bare monoclinic ZrO2(-111), ligand transfer O* + BBr3 → O-BBr2* + Br*, which hands Br to a top Zr atom (originally bonded to 6 O), 1.33 nm² cell by r²SCAN+rVV10 (remark: the saddle covers only a later part of the step) => Bader charge on the reacting Zr atom in the transition state 2.66 e, Bader charge on the reacting O atom in the transition state -1.55 e, Bader charge on the reacting B atom in the transition state 1.90 e, Bader charge on the reacting Br atom in the transition state -0.61 e
hydroxylated α-Al2O3(0001), with 15.3 bridging OH per nm², reaction O-Zr(NEtMe)3* + H2O → O-Zr(NEtMe)2(OH)* + HNEtMe (co-reactant's ligand exchange; following O-H* + Zr(NEtMe)4 → O-Zr(NEtMe)3* + HNEtMe; the grafted Zr is bonded to one O and two OH of the surface), 1.37 nm² cell by r²SCAN+rVV10 (remark: the saddle covers only part of the step; charges from the smooth valence density) => net Bader charge of the reacting Zr at the TS 2.52 e, net Bader charge of the reacting N at the TS -1.28 e, net Bader charge of the reacting O at the TS -1.29 e, net Bader charge of the reacting H at the TS 0.55 e
amorphous Ta2O5 with an areal OH density of 4.7 groups/nm², reaction O-Zr(NEtMe)3* + H2O → O-Zr(NEtMe)2(OH)* + HNEtMe (co-reactant's ligand exchange; following O-H* + Zr(NEtMe)4 → O-Zr(NEtMe)3* + HNEtMe; the grafted Zr is bonded to one O and one OH of the surface), 1.27 nm² cell by r²SCAN+rVV10 (remark: one patch of a glass that a learned potential made; other bonds change too; the saddle covers only a later part of the step) => Bader charge on the reacting Zr atom in the transition state 2.49 e, Bader charge on the reacting N atom in the transition state -1.14 e
clean ZrN(100), etch step CF4(g) → CF3 (on 2 Zr) + F (on 1 Zr) (CF4 breaking its C-F bond), 1.36 nm² cell by r²SCAN+rVV10 (remark: its electronic state is in doubt) => Bader charge on the reacting Zr atom in the transition state 2.11 e, Bader charge on the reacting C atom in the transition state 2.30 e, Bader charge on the reacting F atom in the transition state -0.61 e